According to PET-MAD-S 1.6 (machine-learned potential), rhombohedral HgCdSSe in R3m, #160 has a volume of 27.5 Å³/atom.
When SrTiO3 (Pm-3m) is measured, the electronic permittivity is 6.1 (refractive index squared) and the refractive index is 2.4028 (at 600 nm). According to GGA-PBEsol, SrTiO3 in P21/m has a mean electronic relative permittivity of 3.594 and a long-wavelength refractive index (mean over directions) of 1.896.
According to GGA-PBEsol, cubic Cr2MoCo in Fm-3m, #225 (remark: doubtful) has a volume of 12.1 Å³/atom.
At the LDA level, half-Heusler ZrNiGe in F-43m, #216 (under biaxial strain of +3% in the (001) plane) shows an energy relative to the unstrained cell of 26.10 meV/atom and a mean in-plane stress, positive in tension of 8.545 GPa.
According to HSE12, trigonal Y3Sb2Te in P-3m1, #164 has a volume of 29.4 Å³/atom.
At the HSE level, LiBaBO3 in C2/m (remark: doubtful: it includes the strain energy of another functional's geometry) shows a formation energy of -2.62 eV/atom.
At the LDA level, tetragonal GeSi2 in I41/amd, #141 (+2% axial strain in the [100] direction) shows a calculated smallest direct gap of 0.241 eV.
According to MACE-MPA-0 (machine-learned potential), monoclinic Hg3STe2 in C2, #5 has a lowest optical phonon at the zone centre (negative if imaginary) of 30.27 cm⁻¹.
At the r2SCAN+SOC level, trigonal CdHg2ZnTe4 in P3m1, #156 shows a formation energy of -0.37 eV/atom.
At the r2SCAN-L level, triclinic K2ScInI4Br2 in P-1, #2 (remark: doubtful) shows an electron effective mass of 1.29 m_e.
Experimentally, ZrSe2 (P-3m1) has a density of 5.47 g/cm³. According to HSE06+D3, rhombohedral zirconium(IV) selenide (ZrSe2) in R-3m, #166 has a lattice constant a of 3.776 Å, a lattice constant c of 19.46 Å, a density of 5.163 g/cm³, a mean distance to the nearest neighbour of 2.683 Å, a shortest distance from Zr to its first shell of neighbours of 2.683 Å and a longest distance from Zr to its first shell of neighbours of 2.683 Å.
According to r²SCAN, monoclinic Ga2SeTe2 in Cc, #9 (under biaxial strain of -0.5% in the (010) plane) has a static dielectric constant of 11.4.